Al0.125Sc1.875O3 [Ia-3, no. 206], statistically disordered mixed crystal | r2SCAN (remark: The cell didn't keep the structure that is given, since the atoms of one kind of site moved 0.12 Å together, so its values are those of a distorted form) | average Sc–O bond length 2.12 Å | average Al–O bond length 1.98 Å
SnAs0.767Te0.233 [Fm-3m, no. 225], statistically disordered mixed crystal | r2SCAN+rVV10 (remark: The cell didn't keep the structure that is given, since the atoms of one kind of site moved 0.17 Å together and it was strained by 5%, so its values are those of a distorted form) | average Sn–Te bond length 3.10 Å | average Sn–As bond length 2.95 Å
Y0.7Sc1.3Si2O7 [C2/m], random alloy | r2SCAN (remark: The cell didn't keep the structure that is given, since the atoms of one kind of site moved 0.12 Å together, so its values are those of a distorted form) | average Y–O bond length 2.26 Å | average Sc–O bond length 2.13 Å
P0.25Ga0.75N [P63mc, no. 186], statistically disordered mixed crystal | r2SCAN (remark: The cell didn't keep the structure that is given, since its atoms moved up to 1.6 Å from their sites, so its values are those of a distorted form) | average Ga–N bond length 2.00 Å | average P–N bond length 2.04 Å
Cd0.375Ge0.625Se [Pnma, no. 62], statistically disordered mixed crystal | r2SCAN+rVV10 (remark: The cell didn't keep the structure that is given, since its atoms moved up to 3.0 Å from their sites and it was strained by 4%, so its values are those of a distorted form) | average Ge–Se bond length 2.53 Å | average Cd–Se bond length 2.74 Å
FeRh0.5Si0.5 [Pm-3m, no. 221], statistically disordered mixed crystal | r2SCAN (remark: The cell didn't keep the structure that is given, since its atoms moved up to 1.6 Å from their sites and it was strained by 10%, so its values are those of a distorted form) | average Fe–Si bond length 2.68 Å | average Fe–Rh bond length 2.78 Å
Rh0.133Pb0.867Se [Fm-3m, no. 225], statistically disordered mixed crystal | r2SCAN+rVV10 (remark: The cell didn't keep the structure that is given, since its atoms moved up to 1.2 Å from their sites, so its values are those of a distorted form) | average Pb–Se bond length 3.09 Å | average Rh–Se bond length 2.72 Å
Cu0.267Pb0.733S [Fm-3m, no. 225], statistically disordered mixed crystal | r2SCAN+rVV10 (remark: The cell didn't keep the structure that is given, since its atoms moved up to 1.3 Å from their sites, so its values are those of a distorted form) | average Pb–S bond length 2.97 Å | average Cu–S bond length 2.81 Å
Ge0.733Ru0.267Te [R3m], random alloy | r2SCAN+rVV10 (remark: The cell didn't keep the structure that is given, since its atoms moved up to 1.8 Å from their sites and it was strained by 5%, so its values are those of a distorted form) | average Ge–Te bond length 3.09 Å | average Ru–Te bond length 2.80 Å
Al2.5Rh1.5C3 [R-3m], random alloy | r2SCAN (remark: The cell didn't keep the structure that is given, since its atoms moved up to 0.9 Å from their sites, so its values are those of a distorted form; Its Rh was calculated without spin, though such an ion may have a moment. In our three tests the state with spin was the lower, so these values may be a wrong state's) | average Al–C bond length 2.04 Å | average Rh–C bond length 2.15 Å
Y0.75Al1.25O3 [R-3c, no. 167], statistically disordered mixed crystal | r2SCAN (remark: The cell didn't keep the structure that is given, since its atoms moved up to 1.3 Å from their sites, so its values are those of a distorted form) | average Al–O bond length 2.07 Å | average Y–O bond length 2.40 Å
Ti0.5Ru0.5 [P63/mmc, no. 194], statistically disordered mixed crystal | r2SCAN (remark: The cell didn't keep the structure that is given, since the atoms of one kind of site moved 0.44 Å together, its atoms lie 0.43 Å (rms) from their sites and it was strained by 11%, so its values are those of a distorted form) | bond length ⟨Ru–Ru⟩ 2.88 Å | average Ru–Ti bond length 2.76 Å | bond length ⟨Ti–Ti⟩ 2.91 Å